{"formula": "orthorhombic Mg3PbS2Se2", "sg": "Cmmm, orthorhombic", "xc": "PET-OMat-S (machine-learned potential)", "formation energy [eV per atom]": -1.04}